{"compound": "β-Si3N4(0001) with 6.0 NH2 and 6.0 NH per nm²", "system": "surface N atom (bonded to H and Si, and to Hf of the adsorbate; accepting an H bond from N, donating an H bond to N; 0.1 Å above the adsorbate-free surface's top heavy atom) beside the adsorbed product of the step N-Hf(C5H5)(NMe2)2* + N2H4 → N-Hf(C5H5)(NMe2)(NHNH2)* + HNMe2 (earlier: HfCp(NMe2)3 binds at N-H and loses NMe2 as HNMe2), coverage 0.67 per nm²", "method": "PBEsol ΔSCF on r²SCAN+rVV10 geometries", "remark": "its lab check passed, but had no case like this; the product may have lower forms", "EB(N 1s) (adsorbate-free surface E_vac = 0, calibrated to one experimental line) [eV]": 400.46, "N 1s core-level shift with respect to the substrate line [eV]": -0.09}